Calculated properties

Crystal	Symmetry	Case	Method	Remark	Result
CoSi	P213	S hopping between interstitial positions	r2SCAN+rVV10 on rescaled r2SCAN geometries	not checked against measurements; the small cell strains the interstitial, raising its energy; the small cell strains the saddle, raising its energy	migration energy for three-dimensional diffusion excluding zero-point energy 0.42 eV; migration energy E_m for three-dimensional diffusion including r2SCAN ZPE 0.40 eV
O adsorbed on Al/Ru-terminated RuAl(110)	-	most favorable site, 1.3 O atoms nm⁻²	r2SCAN+rVV10 on rescaled rev-vdW-DF2 geometries	the same calculation in rev-vdW-DF2 missed its lab check on pure metals; the slab may have a lower magnetic state	ΔE_O = E(O*) − E(*) − [E(H2O, gas) − E(H2, gas)] -0.86 eV
in-plane Zr diffusion in the Σ5 (310)/[001] symmetric tilt GB of BCC Mo	-	-	DFT-r2SCAN	this method missed its lab check	segregation energy from the Mo lattice interior, most stable bulk site as reference (negative = stable segregation) -0.47 eV
aminated (001)-oriented monoclinic HfO2 with surface densities of 3.8 nm⁻² for bridging NH2 and 3.8 nm⁻² for bridging OH	-	F atom (bonded to Si, and to Hf of the surface) of intact adsorbed SiF4, adsorption density 0.95 nm⁻²	HSE06 ΔSCF on r2SCAN+rVV10 geometries	not checked against measurements; the surface is metastable, as it has a lower form	E_B(F 1s) − E_B(F 1s, F bonded to Si in SiF4 gas) -4.64 eV
Si-I	-	pair made of the H interstitial and substitutional Se, charge-state-specific ground-state geometry	DFT-HSE06	-	Fermi level above E_V at which the stable charge state changes between +1 and 0, for a hydrostatic volume change of -1.5% 1.096 eV; Fermi level above E_V at which the stable charge state changes between +1 and 0, for a hydrostatic volume change of +1.5% 1.115 eV
SiC	P63mc	substitutional O on the C site at the Si core of the basal 90° Shockley partial dislocation, 4H polytype, Burgers vector 1/3⟨1-100⟩, line along ⟨11-20⟩, glide plane (0001), core structure: glide set, with the single-period reconstruction, one defect per 12.3 Å of line	DFT-r2SCAN	this method missed its lab check in Si; the clean core has a lower form, which was corrected for	segregation energy from the bulk (charge state +2) to the dislocation core (charge state +1), Fermi level at mid-gap, sign chosen so that positive means attraction 1.21 eV; segregation energy to the dislocation for charge state +2, sign chosen so that positive means attraction 0.72 eV; segregation energy to the dislocation for charge state +1, sign chosen so that positive means attraction 1.61 eV; segregation energy to the dislocation for charge state 0, sign chosen so that positive means attraction 2.30 eV
zinc-blende ZnS	F-43m	Bi on S's site, in the growth that favours it most, with chemical potentials relative to the elements of 0 eV for Bi and -1.97 eV for S	r2SCAN with HSE06 band edges	not checked against measurements	formation energy E_f of the defect with charge +2 for a Fermi level at the top of the valence band 0.42 eV; formation energy E_f of the defect with charge +1 for a Fermi level at the top of the valence band 1.00 eV; formation energy E_f of the defect with charge 0 for a Fermi level at the top of the valence band 2.22 eV; formation energy E_f of the defect with charge -1 for a Fermi level at the top of the valence band 4.09 eV; defect formation energy at mid-gap 2.22 eV
bare GaAs(110)	-	N atom (in H3N2; bonded to 2 H and N, and to Ga of the surface) of the adsorbed product of the step N2H4 → NHNH2* + H* (N2H4 dissociates at a bond to H), coverage 0.74 per nm²	r2SCAN ΔSCF on r2SCAN+rVV10 geometries	not checked against measurements; the product may have lower forms	chemical shift ΔE_b of the nitrogen 1s binding energy relative to nitrogen bonded to 2 hydrogen atoms and to nitrogen in N2H4 vapour -0.67 eV; N 1s chemical shift in the initial-state approximation, referenced to nitrogen bonded to 2 H and one N in the free N2H4 molecule 2.52 eV; relaxation contribution to the N 1s chemical shift, referenced to nitrogen bonded to 2 H and one N in the free N2H4 molecule -3.19 eV
TiN/Al0.67Sc0.33N/TiN stack in short circuit ((0001)-oriented wurtzite film, Ti-terminated (111) electrodes)	-	8 cation planes thick, ordered alloy with zigzag chains of the rarer cation, rock-salt TiN strained to fit the film, abrupt single-domain model, with Mo in place of the metal of the electrode's first plane at its top interface, at the bottom electrode	r2SCAN+rVV10	this method missed its lab check; the electrode is strained by up to 5.6%; an electrode reconstructed; includes any change in the interface's bonding	ΔΦ_B for electrons (P away from electrode − P toward electrode) -1.03 eV; λ_eff -0.040 Å
GaN	F-43m	under uniaxial tension along [111], all other stress components relaxed	DFT-PBEsol	-	σ_true (tension, ε = 13.8%) 33.6 GPa; σ_true (tension, ε = 15%) 33.5 GPa; σ_true (tension, ε = 15.6%) 32.5 GPa; σ_true (tension, ε = 16.2%) 31.6 GPa; σ_true (tension, ε = 17.5%) 28.4 GPa
interstitial H near the interface of Al2O3 on Ge(001)	-	6.8 Å into the Ge from interface 2, the lower (001) face of Ge against Al2O3, bonded to 2 Ge at charge +1, bonded to 1 Ge at charge -1	DFT-HSE06	one site in one model	net spin polarization N↑ − N↓ in charge state 0 1 μB; minimum bond length at the H atom (H–Ge bond), charge state 0 1.679 Å; IAO charge on the hydrogen atom (q = 0) -0.07 e; maximum on-site spin moment from Hirshfeld partitioning, on Ge, charge state 0 0.20 μB
Ti substituting for W at the coincidence interface of tetragonal WSi2(110) with Ti-terminated TiN(111)	-	one solute atom per 0.71 nm², with TiN strained 1.2% and 0.4% to fit a 4:9 surface-cell match at 0.2° rotation	DFT-r2SCAN	not checked against measurements; an idealized interface, with no sites tried inside the TiN	minimum segregation energy over all sites, relative to a substitutional site in bulk WSi2 (negative if bound) -0.11 eV
ZrC	Fm-3m	Mn diffusion by exchange with a vacancy, substitutional on the Zr site, paired with V_Zr	RPBE on r2SCAN geometries	not checked against measurements	solute–vacancy binding energy (positive = attractive) 1.25 eV
Ta2Si	I4/mcm	freestanding (110) thin film (t = 0.29 nm), 3 atomic layers, both faces Ta-terminated and cut 0.75 Å above the next Si layer, in a competing spin state with moments of up to 0.14 μB that sum to 0.26 μB	RPBE on rescaled r2SCAN geometries	the relaxation wasn't fully converged; functionals differ widely on its moments	E − E_ref per 4-atom cell (ref. = spin state with local moments up to 0.13 μB and a summed moment of 0.16 μB) 0.00 eV
the gas-phase dissociation FeCpEt(CO)2⁺ → FeCpEt(CO) + CO⁺	-	-	ωB97M-V//ωB97X-D3(BJ)	not checked against measurements; a ground state's spin is unsure	E_diss at 0 K 8.19 eV
alpha-Al2O3	R-3c	N on O's site next to Zr on Al's site, in its lowest form at each charge	DFT-HSE06	its two charges lie on unlike sites or axes; not checked against measurements	acceptor ionization energy (−/0) 6.92 eV; linear pressure coefficient of ε(0/-1) − E_VBM 18 meV/GPa; pressure dependence of the (0/-1) level depth below E_C, d(E_C − E_T)/dP 33 meV/GPa